PBEsol gives RbCsSe3 (Cmc21) a formation energy of -0.81 eV per atom.
PBE+D3(BJ) gives Sc on the Ti site in TiPBr (Pmmn) (1 in every 8 substituted) (remark: doubtful: the average over energy may be far from the value at the Fermi level itself, and can even change the other way) a density of states within about 0.4 eV of the Fermi level of 0.265 states/eV per atom.
PBEsol predicts that a neutral C interstitial defect in Ga4Mn (Im-3m) (30-atom supercell, Ga-rich conditions) has a formation energy of 2.74 eV.
PBE predicts that the (11-20) surface of RbLi4La (P6/mmm) (7.8 Å film) (remark: doubtful: it includes the strain energy of another functional's geometry) has a surface energy of 0.28 J/m².
r2SCAN predicts that a two-dimensional (2D) nanosheet of ordered Zr0.5Ti0.5Se2 (P2/m) (number of layers: 3) (remark: doubtful) has a work function of 5.44 eV.
PBE gives a neutral As vacancy (site 2 of 5) in ordered Ga0.2Al0.8As (Cm) (30 atoms per supercell, pure elements as reference) a formation energy of 3.76 eV.
PBEsol gives the (11-20) face of AlAgCu2Li4 (R-3m) (film 10.6 angstroms in thickness) a surface energy of 0.79 J/m².
r2SCAN gives the (11-20) face of SbTiO3 (R3m) (film 5.6 angstroms in thickness) a largest spin moment on one atom of 0.345 μB.
PBEsol predicts that ordered RuP0.5Sb0.5 (Pmn21) has a density of states within about 0.4 eV of the Fermi level of 0.593 states/eV per atom.
r2SCAN gives TiSiCSn (P3m1) (remark: doubtful) a volume of 18.1 Å³ per atom.
SevenNet-l3i5+D3(BJ) (machine-learned potential) predicts that AuAgNa6O2 (Fm-3m) has a volume of 19.3 Å³ per atom.
PBE0 predicts that S on the Se site in Hg3SeTe2 (I-4m2) (1 in every 5 substituted) has a calculated widest gap near the Fermi level of 0.986 eV and a calculated gap between filled and empty levels of 0.986 eV.
PBE gives the (100) face of Nb2Ta2TiN5 (C2/m) (film 6.9 angstroms in thickness) a density of states within about 0.2 eV of the Fermi level of 0.431 states/eV per atom.
PBEsol predicts that Cu2SrAs2 (I4/mmm) has a density of states within about 0.2 eV of the Fermi level of 0.392 states/eV per atom.
r2SCAN gives N on the O site (site 3 of 3) in ordered Ge0.75Si0.25O2 (Cmmm) (1 in every 16 substituted) (remark: doubtful) a largest spin moment on one atom of 0.619 μB.
PBE predicts that the (100) face of CdBa2As2 (Cmc21) (film 4.6 angstroms in thickness) (remark: doubtful: it includes the strain energy of another functional's geometry) has a surface energy of 0.51 J/m².